Q: What does vdW-DF-C09 give for IrO₄Rb₄ in C2/m, monoclinic (lattice fixed to that of Cs₄IrO₄)?
A: The largest on-site spin moment is 1.559 μ_B.

Q: What does mBJ give for Fe₂O₆Sr in P3̄1m, trigonal (remark: not the ground state)?
A: The largest on-site spin moment is 2.072 μ_B.

Q: What does r2SCAN meta-GGA give for Ce2TiAlO6 in R-3?
A: The largest on-site spin moment is 1.000 μ_B.

Task: estimate the DFT (PBEsol) result for Br₅NiRb₂ in I4mm, tetragonal (lattice fixed to that of Cs₂NiBr₅).
Answer: largest on-site spin moment 0.648 μ_B